First-principles data

r²SCAN-D4//ωB97X-D3(BJ) gives the gas-phase dissociation AlMe2(OSiH3) → AlMe2 + SiH3O (remark: not checked against measurements) a bond dissociation energy at 0 K of 5.64 eV.
rev-vdW-DF2 gives Ru_Al in IrAl(110) (Al/Ir-terminated, site depth 4.4 Å) (remark: this method missed its lab check on pure metals) a substitution energy (Ru taken from solid Ru, Al returned to solid Al) of 4.08 eV.
rev-vdW-DF2 predicts that an ordered monolayer of the carboxylic acid C12H24O2 (R-COOH → RCOO* + H*, R = undecyl, H* on a surface anion) on bare (111) surface of Cu2O (areal density 4.84 nm⁻², 3-molecule supercell) (remark: this kind of calculation missed its lab check; such tilts were far too large; a non-stoichiometric surface may be more stable; not every molecule is bonded to the surface; protons moved, so the layer isn't quite the equation's product; includes a rearrangement of the surface) has a mean tilt of the tails from the surface normal of 31.7 degrees.
optB88-vdW//r²SCAN+rVV10 predicts that the reaction O-H* + Hf(OtBu)4 → O-Hf(OtBu)3* + tBuOH (Hf(OtBu)4 = tetrakis(tert-butoxo)hafnium) at a full inhibitor layer of (dimethylamino)trimethylsilane (bound by SiMe3(NMe2) + H* → SiC3H9* + C2H7N; 2.8 per nm²) on a-SiO2 slab with 4.1 surface OH per nm² (supercell area of 1.45 nm²) (remark: not checked against measurements; from a constrained structure, not a true saddle; one patch of a glass that a learned potential made; the slab has a lower form) has a transition-state energy (relative to the separated reactants) of 0.98 eV and an activation barrier (from the adsorbed state) of 2.19 eV.
PBE0-D3(BJ)//ωB97X-D3(BJ) gives the gas-phase dissociative ionization e⁻ + SeH(OiPr) → SeH⁺ + OiPr + 2 e⁻ (remark: not checked against measurements) a thermochemical threshold energy at 0 K of 11.88 eV.
transition-state theory on r²SCAN+rVV10 predicts that the reaction [C6H6N]* + Hf(MeCp)2Me(OMe) → Me* + [C6H6N]Hf(MeCp)2(OMe)* (Hf(MeCp)2Me(OMe) = methoxo(methyl)bis(methylcyclopentadienyl)hafnium) at a full inhibitor layer of aniline (bound by aniline → C6H6N* + ½ H2; 1.9 per nm²) on clean Ru(0001) (at a gas pressure of 10 Pa, in a 1.57 nm² simulation cell) (remark: not checked against measurements; with estimated vibrations) has a log10 of the prefactor of the reaction from the adsorbed state in s⁻¹ (250 °C) of 10.5 and a log10 of the rate constant of the reaction from the adsorbed state in s⁻¹ (250 °C) of 6.2.
HSE06-D3(BJ)//r²SCAN+rVV10 with a ωB97M-V cluster correction gives the reaction H2(g) + Cl* → H* + HCl(g) (exchange with a surface group; the two bonds swap partners) at a surface C atom at a step's edge on stepped 4H-SiC(0001) surface with bilayer steps, H-terminated except at the reaction site (H on an adjacent C, 2.62 nm² surface cell) (remark: not checked against measurements) an adsorption energy before reaction (negative if bound) of -0.07 eV.
PW6B95-D3(BJ)//ωB97X-D3(BJ) predicts that the product complex for the gas-phase abstraction reaction MoO2F2 + H → MoO2F + HF (spin doublet) (remark: not checked against measurements) has an enthalpy at 298 K relative to the separated reactants of -62.8 kJ/mol.
r²SCAN+rVV10 gives the band of the rock of CH3 bonded to Si (mixed with the antisymmetric Si-C stretch of CH3 bonded to Si; the 2nd highest in wavenumber of 3 such; 2 modes per cell) at the reacting site after the step Si-H* + SiMe3(NMe2) → Si-SiMe3* + HNMe2 on Si0.5Ge0.5(100)-(2×1), with one H on each dimer atom (1.2 nm² cell) (remark: not checked against measurements; this method's intensities are noisy on Si and Ge, and weak ones by twofold or more; one random arrangement of the alloy; the product may have lower forms) an infrared intensity (per cell, field normal to the surface) of 1.4 km/mol.
ωB97X-D3(BJ) gives the gas-phase reaction H2O + SiCl(OSiH3)3 → HCl + Si(OH)(OSiH3)3 (second reactant: a molecular model of a chloride; surface modeled: silica) a H-O distance (reacting bond in the first reactant) of 0.96 Å, a H-O Mayer bond order (reacting bond in the first reactant) of 1.00, a Si-Cl distance (reacting bond in the second reactant) of 2.06 Å, a Si-Cl Mayer bond order (reacting bond in the second reactant) of 1.12 and a Hirshfeld charge on the Si at the reaction site in the second reactant of 0.57 e.
B2GP-PLYP-D3(BJ)//ωB97X-D3(BJ) gives the gas-phase dissociative electron attachment e⁻ + GeMe(OMe)3 → Ge(OMe)3 + CH3⁻ (remark: not checked against measurements) a thermochemical threshold energy at 0 K of 3.46 eV.
r²SCAN-D4//ωB97X-D3(BJ) predicts that the exit-channel complex of the gas-phase B(CH3)3 + BH3 → BH(CH3)2 + BH2CH3 ligand exchange (in the singlet electronic state) (remark: not checked against measurements) has an enthalpy at 298 K relative to the separated reactants of -134.8 kJ/mol.
r²SCAN+rVV10 predicts that a single W adatom on W(110) with Ta in a quarter of its top layer (remark: the added element's arrangement is assumed) has a distance to the nearest W atom (at the easiest hop's saddle) of 2.36 Å, a height above the clean surface's outermost atom (at the easiest hop's saddle) of 1.82 Å, a Bader charge (at the easiest hop's saddle) of -0.26 e and a magnitude of its Hirshfeld spin moment (at the easiest hop's saddle) of 0.00 μB.
HSE06 (partly with r²SCAN force constants) + T-matrix and Boltzmann transport gives indium-site beryllium in bixbyite indium sesquioxide (beryllium relaxed away from the ideal C2 indium position, -1 charged defects at 1×10²⁰ per cm³, scattering by free carriers omitted) (remark: the same calculation in r2SCAN missed its lab check on dopants that give free carriers; the defect's scattering is probably a little low) a reduction of the lattice thermal conductivity at 300 K of 14 % and an added thermal resistivity at 300 K of 13 m K/kW.
ωB97M-V/C-PCM//B3LYP-D4 gives aqueous-phase scission of the germanium–silicon bond in Ge(GeH3)2(OH)-SiH3 (a molecular model for SiGe) by the HF2⁻ ion (plus 3 explicit H2O, etchant conc. 1 M, proceeding associatively on a path other than the lowest found) (remark: this method missed its lab check; ωB97M-V's barriers for Ge and SiGe are far above those from measured etch rates) a Gibbs energy barrier at 25 °C (largest rise from the reactants or any minimum reached first) of 155.5 kJ/mol.
a collision-limit estimate on r²SCAN-D4//PBE0-D3(BJ) gives the gas-phase reaction [GaMe2(vinyl)]2 → 2 GaMe2(vinyl) (remark: not checked against measurements) a log10 of an upper bound on the high-pressure rate constant in s⁻¹ (200 °C) of 11.8.
DFT (r2SCAN) gives a free-standing 1.84 nm thick (110) film of CuAl2 in I4/mcm (17 atomic layers, both faces Al-terminated and cut 1.35 Å above the next Al layer, with 4.9 F atoms/nm² adsorbed in an ordered layer on the top face) a height of F above the film's highest atom of 1.10 Å and a shortest distance from adsorbed F to Al of 1.85 Å.
hybrid DFT (HSE06) gives scandium-doped tetragonal HfO2 (P42/nmc), 6.25% of cation sites, with O vacancies on 1.56% (compensating) plus 1.56% (uncompensated) of O sites (unstressed, disorder represented by a single Hf30Sc2O62 quasirandom cell) (remark: the same calculation in r2SCAN+rVV10 missed its lab check; the tetragonal cell is distorted, and is tetragonal only on average) a mean static permittivity (at fixed strain) of 28.2, a lowest principal static permittivity (at fixed strain) of 19.8, a middle principal static permittivity (at fixed strain) of 28.6 and a highest principal static permittivity (at fixed strain) of 36.2.
DFT (r2SCAN) predicts that an O atom (bonded to 2 In and 1 Zn; 2.88 Å from the defect) at interstitial H (charge -1; as H on metal; nearest metals Zn at 1.7 Å, Zn at 1.7 Å, Zn at 2.6 Å, Zn at 2.8 Å and Zn at 3.3 Å) in amorphous InGaZnO4 (remark: not checked against measurements; a learned potential made the glass; usually not the lowest form at this charge; includes a lasting rearrangement of the glass; without the cell's charged background, about 0.2 eV higher per unit of positive charge; with the core hole its sign may differ) has an initial-state O 1s binding-energy shift (relative to its element's mean in the defect-free film) of -0.42 eV and an initial-state O 1s binding-energy shift (relative to the same atom without the defect) of -0.01 eV.
ωB97X-D3(BJ) gives gaseous SiH2 (name: silylene) a Si-H distance (center to ligand) of 1.520 Å and a H-Si-H angle of 92 degrees.
r²SCAN on HSE06 geometries gives oxygen-site nitrogen in zircon-type hafnium orthosilicate (charge 0, spin 1/2, about Cs symmetry, nucleus: O with 1 Si at 1.62 Å and 2 Hf at 2.11 to 2.28 Å, 2.85 Å from the atom with the most spin, mean of 2 alike) (remark: in a test radical the isotropic part was over 25% off the all-electron value) an isotropic ¹⁷O hyperfine coupling a of -2.90 MHz and an axial ¹⁷O hyperfine coupling b (A∥ = a + 2b) of -2.01 MHz.
r²SCAN+rVV10 predicts that one CO2 molecule in porous OSG low-k dielectric (SiCOH) with Si:CH3 = 3:2 (represented by Si27C18O45H54) (transition-state structure in one cell's limiting constriction, whose centre lies 2.39 Å from the nearest atom of the undistorted network, shortest contact 2.54 Å from guest O to host H) (remark: the glass is a bond-switching model; the gas only turns or shifts at the saddle; a lower path may be missing; the top is approximate, as no saddle converged) has a Bader charge of the molecule of -0.01 e, a longest bond length in the molecule of 1.170 Å, a largest displacement of an atom of the glass of 0.39 Å and a strain energy of the glass of 0.02 eV.
B2GP-PLYP-D3(BJ)//ωB97X-D3(BJ) predicts that gaseous GaMe3(CO) (name: carbonyltrimethylgallium) (remark: not checked against measurements) has a vertical ionization energy of 9.29 eV, an adiabatic ionization energy of 8.28 eV, an adiabatic electron affinity of 0.36 eV and an anion vertical detachment energy of 1.29 eV.
transition-state theory on rev-vdW-DF2//r²SCAN+rVV10 gives the reaction Si(nPr)Cl3 → SiC3H7Cl2* + Cl* (Si(nPr)Cl3 = trichloro(propyl)silane) on a-Al2O3 slab with 7.2 surface OH per nm² (at a gas pressure of 10 Pa, in a 1.11 nm² simulation cell) (remark: this method missed its lab check on sticking probabilities; includes a surface proton's move; one patch of a glass that a learned potential made; the slab has a lower form; with estimated vibrations) a log10 of the rate constant of the reaction from the adsorbed state in s⁻¹ (250 °C) of 9.3.